Calculated properties

HfZrTiSe6 (space group P312) (at 1 GPa) was studied in r2SCAN+D3(BJ), where its wavenumber of the lowest-lying optical phonon at the Brillouin zone centre (negative if imaginary) equals 61.99 1/cm. Ta₄Nb₃ (space group P6/mmm) (-2.4% biaxial strain in the (0001) plane) was studied in HSE, where its wavenumber of the lowest-lying optical phonon at the Brillouin zone centre (negative if imaginary) equals 93.68 1/cm. YHfNi₄Ga₂ (space group P6̄m2) was studied in SevenNet-l3i5 (machine-learned potential), where its wavenumber of the lowest-lying optical phonon at the Brillouin zone centre (negative if imaginary) equals 80.85 1/cm. Within GGA-PBEsol, cubic TaC (-1.5% biaxial strain in the (110) plane) is found to have a wavenumber of the lowest-lying optical phonon at the Brillouin zone centre (negative if imaginary) of 564.8 1/cm. Within r2SCAN+D3(BJ), As₄Se₃ (space group R3̄m) (+1.5% uniaxial strain along [1-100]) is found to have a wavenumber of the lowest-lying optical phonon at the Brillouin zone centre (negative if imaginary) of 21.13 1/cm. Within r²SCAN, Ga₅Al₂SbAs₆ (space group R3m) is found to have a wavenumber of the lowest-lying optical phonon at the Brillouin zone centre (negative if imaginary) of 33.54 1/cm. TiTa5C3 (space group R3) was studied in SevenNet-0 (machine-learned potential), where its wavenumber of the lowest-lying optical phonon at the Brillouin zone centre (negative if imaginary) equals 120.1 1/cm. Within MACE-MPA-0+D3(BJ) (machine-learned potential), AsSeCl (space group P21/m) is found to have a wavenumber of the lowest-lying optical phonon at the Brillouin zone centre (negative if imaginary) of 52.43 1/cm. CaPb₂SnTe₄ (space group P2/m) (+1.2% uniaxial strain along [001]) was studied in GGA-PBEsol, where its wavenumber of the lowest-lying optical phonon at the Brillouin zone centre (negative if imaginary) equals 24.99 1/cm. Within r²SCAN, RhAu (space group I41/amd) (on the lattice of RhPt) is found to have a wavenumber of the lowest-lying optical phonon at the Brillouin zone centre (negative if imaginary) of 147.7 1/cm. Al₄P₂AsSb (space group Amm2) (+1.5% biaxial strain in the (001) plane) was studied in r²SCAN, where its wavenumber of the lowest-lying optical phonon at the Brillouin zone centre (negative if imaginary) equals 67.77 1/cm, its lattice thermal conductivity at 300 K, averaged over x, y and z equals 40.25 W m⁻¹ K⁻¹ and its isotopically pure lattice thermal conductivity κ_pure at 300 K, averaged over x, y and z equals 41.01 W m⁻¹ K⁻¹. Within r²SCAN, VBiO₅ (space group C2/c) (+1.5% biaxial strain in the (001) plane) is found to have a wavenumber of the lowest-lying optical phonon at the Brillouin zone centre (negative if imaginary) of 37.58 1/cm. YVSe₄ (space group I4₁/a) was studied in r²SCAN, where its wavenumber of the lowest-lying optical phonon at the Brillouin zone centre (negative if imaginary) equals 46.03 1/cm. Within HSE, Na₂YAuI₅Br (space group P1) is found to have a wavenumber of the lowest-lying optical phonon at the Brillouin zone centre (negative if imaginary) of 25.72 1/cm. C40 CrSi2 (space group P6222) was studied in LDA, where its wavenumber of the lowest-lying optical phonon at the Brillouin zone centre (negative if imaginary) equals 211.8 1/cm. Within r²SCAN, Zn3Al2O6 (space group R3m) is found to have a wavenumber of the lowest-lying optical phonon at the Brillouin zone centre (negative if imaginary) of 60.83 1/cm, a lattice thermal conductivity at 300 K, averaged over x, y and z of 13.13 W m⁻¹ K⁻¹, a basal-plane (⊥ c) lattice thermal conductivity at T = 300 K of 15.87 W m⁻¹ K⁻¹, a c-axis component of the lattice thermal conductivity tensor at 300 K of 7.659 W m⁻¹ K⁻¹ and an isotopically pure lattice thermal conductivity κ_pure at 300 K, averaged over x, y and z of 13.73 W m⁻¹ K⁻¹.